Simulation summary

With RPBE//rev-vdW-DF2, we obtain for the bond scission of adsorbed CH2CHCH2 that gives CH2CCH2* and H* on ruthenium (0001) (remark: not checked against measurements) a reaction energy at infinite separation of the adsorbed species of -0.14 eV.
Calculations on the reaction SiN(C(CH3)(NCH(CH3)2))(CH(CH3)2)* → iPr-amd* + Si* on Co(0001) (iPr-amd: N,N'-diisopropylacetamidinate) with optB88-vdW//rev-vdW-DF2 (remark: not checked against measurements) yield a reaction energy at infinite separation of the adsorbed species of 0.15 eV.
With RPBE//rev-vdW-DF2, we obtain for the reaction Mo((CH3)3CN)(N(CH3)2)* → Mo(N(CH3)2)* + (CH3)3CN* on Mo(110) (remark: this method puts whole depositions too far uphill) a reaction energy at infinite separation of the adsorbed species of -0.32 eV.
Calculations on the surface reaction CHOH_ads → CH_ads + OH_ads at the Al/Ir-terminated (110) surface of IrAl with rev-vdW-DF2 (remark: not checked against measurements) yield a reaction energy at infinite separation of the adsorbed species of -0.18 eV.
With r2SCAN+rVV10//rev-vdW-DF2, we obtain for the dissociation step *SiF2(CH3)2 → *SiF2CH3 + *CH3 on the (110) facet of W (remark: not checked against measurements) a reaction energy at infinite separation of the adsorbed species of -1.35 eV.
With rev-vdW-DF2, we obtain for the splitting of surface-bound Ta(HBr)(NH2)Br3 into surface-bound Ta(NH2)Br3 and HBr on the nitrogen-terminated (10-11) face of the epsilon phase of TaN (remark: this method puts whole depositions too far uphill) a reaction energy at infinite separation of the adsorbed species of -0.96 eV.
With RPBE//rev-vdW-DF2, we obtain for the reaction HCl* + O* → OH* + Cl* on Mo/Si-terminated tetragonal MoSi2(110) (remark: not checked against measurements) a reaction energy at infinite separation of the adsorbed species of -0.82 eV.
With HSE06-D3(BJ)//r2SCAN+rVV10, we obtain for the reaction O-[C6H15Si]* + MoCl5 → O-MoCl4* + [C6H15Si]Cl at a full inhibitor layer of butyl(dimethylamino)dimethylsilane (bound by SiMe2(nBu)(NMe2) + H* → SiC6H15* + C2H7N; 2.1 per nm²) on amorphous SiO2 with 4.1 OH per nm² (1.45 nm² cell) (remark: not checked against measurements; one patch of a glass that a learned potential made; the separated products may be too high; the slab has a lower form) a reaction energy between isolated reactants and isolated products of 0.26 eV.
Calculations on the reaction CH2CH* → CH2C* + H* on Si/Ti-terminated C54-TiSi2(131) (axes a < b < c) with rev-vdW-DF2 (remark: not checked against measurements) yield a reaction energy at infinite separation of the adsorbed species of 0.22 eV.
Calculations on the reaction Ti-O + H2O → Ti-OH + H-O of one molecule with one Ti-O bond in SrTiO3 in the amorphous state (at one 1.8 Å bond picked for a low transition state, with the attacked Ti bonded to 5 O, and the leaving O to 1 Ti and 3 Sr at angles of 100°, 100° and 106° to the bond) with rev-vdW-DF2 on r2SCAN+rVV10 geometries (remark: the same calculation in r2SCAN+rVV10 missed its lab check on reaction energies; a learned potential made the glass; other bonds change too; the search is unsure in glasses with a metal; the attacked bond doesn't fully break) yield a reaction energy ΔE referenced to the isolated molecule and the bare glass, negative if favorable of -0.54 eV.
With optB88-vdW//rev-vdW-DF2, we obtain for AlBr2(a) → AlBr(a) + Br(a) on Al3Sc(111)-Al/Sc (remark: this method puts whole depositions too far uphill) a reaction energy at infinite separation of the adsorbed species of -0.12 eV.
With rev-vdW-DF2//r2SCAN+rVV10, we obtain for the reaction [C6H6N]* + Mo(C6H6)2 → [C6H6N]Mo(C6H6)* + C6H6 at a full inhibitor layer of aniline (bound by aniline → C6H6N* + ½ H2; 4.5 per nm²), less one molecule per cell, on bare TiN(100) surface (1.78 nm² cell) (remark: not checked against measurements; a structure isn't fully relaxed; other bonds change too) a reaction energy between isolated reactants and isolated products of 1.36 eV.
Calculations on the reaction InMe3 → InMe2* + Me* (InMe3 = trimethylindium) on amorphous Al2O3 with 7.2 OH per nm² (1.11 nm² cell) with optB88-vdW//r2SCAN+rVV10 (remark: not checked against measurements; one patch of a glass that a learned potential made; the slab has a lower form) yield an energy of the adsorbed products relative to the separated reactants, with surface annealing of -1.44 eV.
With optB88-vdW//r2SCAN+rVV10, we obtain for the reaction [C6H6N]* + MoCl5 → Cl* + [C6H6N]MoCl4 at a full inhibitor layer of aniline (bound by aniline + OH* → C6H6N* + H2O; 2.3 per nm²), less one molecule per cell, on hydroxylated monoclinic ZrO2 (-111) surface with a bridging OH density of 4.5 nm⁻² (1.33 nm² cell) (remark: not checked against measurements; in the adsorbed product the ligand only bridges to the surface; other bonds change too) a ΔE, separated reactants → adsorbed products of -2.02 eV.
With RPBE//rev-vdW-DF2, we obtain for the reaction Ti(CH3NCH2)(N(CH3)2)2(Cp)* → Ti(N(CH3)2)2(Cp)* + CH3NCH2* on Al-terminated γ-TiAl(110) (remark: this method puts whole depositions too far uphill) a reaction energy at infinite separation of the adsorbed species of -0.88 eV.
Calculations on the reaction Mo(CO)6 → Mo(CO)5* + CO at a full inhibitor layer of HCOOH (bound by HCOOH + NH2* → CHO2* + NH3; 4.3 per nm²) on a-Si3N4 slab terminated by NH2 (4.3 nm⁻²) and NH (4.3 nm⁻²) (1.16 nm² cell) with r2SCAN+rVV10 (remark: not checked against measurements; its edge-sharing tetrahedra may be unusually reactive; one patch of a glass that a learned potential made; the slab has a lower form) yield a ΔE, separated reactants → adsorbed products of 0.51 eV.